Computed values

crystal	symmetry	theory	optical absorption edge at 1 μm⁻¹ (direct transitions only) [eV]	calculated absorption onset energy minus bandgap [eV]	optical absorption edge at 10 μm⁻¹ (direct transitions only) [eV]	coefficient of direct absorption for 589 nm light [per μm]	η_max of an ideal 0.5 μm thick solar cell (direct transitions only) [%]
C13H9N5O5Zn	No. 15	r²SCAN+rVV10 shifted to the HSE06 gap	4.32	0.16	4.36	0.00	0.0
SrBa2S3	No. 71	r²SCAN+rVV10 shifted to the HSE06 gap	3.38	0.20	3.69	0.00	1.7
Ca2(O2)F2	C2/m	r²SCAN shifted to the HSE06 gap	7.46	2.55	8.78	0.00	0.0
ordered Cs0.75K0.25I	No. 65	r²SCAN+rVV10 shifted to the HSE06 gap	4.93	0.02	5.45	0.00	0.0
RbSbH2Cl8	No. 2	r²SCAN+rVV10 shifted to the HSE06 gap	3.59	0.20	4.29	0.00	0.9
C2H8NBr	No. 11	r²SCAN+rVV10 shifted to the HSE06 gap	6.30	0.03	6.73	0.00	0.0
MnMgF5	No. 2	r²SCAN+U shifted to the HSE06 gap	4.05	0.36	6.62	0.00	0.0
Ba2LaInO5	Cmc21	r²SCAN shifted to the HSE06 gap	4.20	0.34	5.02	0.00	0.0
C33H33Fe3MoO3P3	R3	r²SCAN+rVV10 shifted to the HSE06 gap	4.52	0.10	4.91	0.00	0.0
ScMnRbF6	No. 149	r²SCAN+U shifted to the HSE06 gap	6.01	0.39	9.15	0.00	0.0
C14H28N4O18S2V2	No. 2	r²SCAN+rVV10 shifted to the HSE06 gap	4.01	0.01	6.05	0.00	0.0
PbCa5Br12	No. 12	r²SCAN+rVV10 shifted to the HSE06 gap	4.77	0.02	5.37	0.00	0.0
ZrNa6O5	No. 107	r²SCAN shifted to the HSE06 gap	4.64	0.52	5.56	0.00	0.0
Cs4Th2P6S18	No. 2	r²SCAN+rVV10 shifted to the HSE06 gap	3.64	0.13	3.90	0.00	0.8
ZnAg3Na3F8	No. 166	r²SCAN shifted to the HSE06 gap	4.43	0.68	6.53	0.00	0.0
ordered Hf0.5Zr0.5O2	No. 115	r²SCAN shifted to the HSE06 gap	6.04	0.08	6.22	0.00	0.0
HfCaBr6	No. 162	r²SCAN+rVV10 shifted to the HSE06 gap	3.97	0.23	4.49	0.00	0.0
PaCs2I5Br	No. 107	r²SCAN+rVV10 shifted to the HSE06 gap	4.24	1.00	5.25	0.00	0.1
MnMgAs2O7	No. 14	r²SCAN+U shifted to the HSE06 gap	4.74	1.10	5.98	0.00	0.0
C20H28MgNa2O26	No. 12	r²SCAN+rVV10 shifted to the HSE06 gap	3.90	0.33	4.04	0.00	0.1
IrNa2KCl6	No. 146	r²SCAN+rVV10 shifted to the HSE06 gap	3.85	0.04	4.01	0.00	0.2
C9H6Cu3O9	No. 11	r²SCAN+rVV10 shifted to the HSE06 gap	4.03	0.15	4.86	0.00	0.0
Sr2SiO3Cl2	I4/m	r²SCAN shifted to the HSE06 gap	6.89	0.20	7.83	0.00	0.0
C6H9N3OS	No. 14	r²SCAN+rVV10 shifted to the HSE06 gap	4.24	0.00	4.28	0.00	0.0
C2H5AgN2O5	No. 14	r²SCAN+rVV10 shifted to the HSE06 gap	4.52	0.39	5.41	0.00	0.0
KRb3Cs2Br6	No. 12	r²SCAN+rVV10 shifted to the HSE06 gap	5.53	0.02	6.35	0.00	0.0
RaSnB2O6	No. 148	r²SCAN shifted to the HSE06 gap	6.00	0.50	6.58	0.00	0.0
AsS5Cl	No. 1	r²SCAN+rVV10 shifted to the HSE06 gap	3.20	0.25	3.62	0.00	2.5
NiP4O11	No. 14	r²SCAN+U shifted to the HSE06 gap	6.55	0.40	8.51	0.00	0.0
CuS2O5	No. 15	r²SCAN+rVV10 shifted to the HSE06 gap	3.16	0.04	3.17	0.00	2.5
TaPaLi2O6	No. 14	r²SCAN shifted to the HSE06 gap	5.15	0.27	5.55	0.00	0.0
PuFr2O3	No. 36	r²SCAN+rVV10 shifted to the HSE06 gap	3.32	0.17	4.65	0.00	1.5